DFT results

compound	space group	theory	result
Zr3NbZn2	#123	DFT-r2SCAN	reflectance (450 nm) 54 %; reflectance (550 nm) 50 %; reflectance (633 nm) 52 %; reflectance (650 nm) 53 %
Ba2AgO4	I4/mmm	DFT-r2SCAN	shear modulus 49.3 GPa; Young's modulus 127 GPa; Poisson ratio 0.29; density 6.56 g/cm³; hydrostatic bulk modulus 101 GPa; universal anisotropy index 0.32
HfAl7	Fm-3m	DFT-r2SCAN	states at the Fermi level per eV per atom of its element (Hf 5d) 0.92; states at the Fermi level per eV per atom of its element (Al 3p) 0.30
Ba3La2PuTe6	#12	r2SCAN+rVV10	nearest neighbours (Pu–Te) 3.23 Å; nearest neighbours (La–Te) 3.25 Å; nearest neighbours (Ba–Te) 3.44 Å